r²SCAN + T-matrix and Boltzmann transport gives Nb_Zn in ZnInGaO4 (R3m, rhombohedral) (ordered approximant, 1e20 defects/cc, each with charge +3, excl. free-carrier scattering, directional avg.) (remark: this method missed its lab check on dopants that give free carriers; the defect's scattering is probably a little low; the real, disordered material conducts heat much less well) a κ_L (300 K, defect IFC perturbation only) of 17.8 W/mK.

r²SCAN + T-matrix and Boltzmann transport predicts that In on Zn's site in wurtzite ZnO (P63mc) (charge +1, no free-carrier scattering, 1e20 defects/cm³) (remark: this method missed its lab check on dopants that give free carriers; the defect's scattering is probably a little low) has a κ_lat perpendicular to c at room temperature of 35.7 W/mK and a κ_ph(300 K) along c of 38.1 W/mK.